fluorinated hexagonal wurtzite (P6_3mc) ZnO(10-10) with 11.9 F/nm², ligand transfer F* + SiI(CH3)3 → I* + SiF(CH3)3, which hands I to a top Zn atom (originally bonded to 4 F and 1 O), 1.34 nm² slab cell
functional: r2SCAN+rVV10
remark: the surface is metastable, as it has a lower form
I-Zn separation at the saddle point (bond formed in the reaction): 2.80 Å
Si-F separation at the saddle point (bond formed in the reaction): 2.19 Å
Si-I separation at the saddle point (bond broken in the reaction): 2.83 Å
F-Zn separation at the saddle point (bond broken in the reaction): 2.01 Å
lower bound on the magnitude of the transition-state imaginary frequency: 147 1/cm